Calculated properties

* a-SiO2 (4.1 F/nm²), etch step (*O)2SiF2 + ClF3(g) → (*O)SiF3 + *OClF2 (ClF3 breaking the Si-O back bond), Si site with initial bond lengths Si-F 1.56, 1.58 Å and Si-O 1.60, 1.61 Å, breaking the 1.61 Å bond, 1.45 nm² cell: r2SCAN+rVV10 (remark: one patch of a glass that a learned potential made; one site of one small amorphous model; the surface is metastable, as it has a lower form; charges from the smooth valence density) transition-state Bader charge summed over all atoms of the incoming gas -0.18 e, total Bader charge of the gas-derived atoms in the adsorbed product state -0.45 e